Calculated properties

HSE06@PBE predicts that Al1 O4 Ta1 (Pbcn, no. 60) has a calculated band gap of 5.29 eV.